Computed values

Zr2Si in I4/mcm, Mn on the Zr site (Mn_Zr), 1 in 16 by PBEsol => density of states within about 0.4 eV of the Fermi level 0.623 states/eV per atom, spin polarisation near the Fermi level 7.64 %, net spin moment of the cell 1.508 μB, largest spin moment on one atom 2.623 μB